First-principles data

We ran PET-OMAD-S (machine-learned potential) on CsLuSSe [R3m, #160] and found that its bulk modulus B is 41 GPa.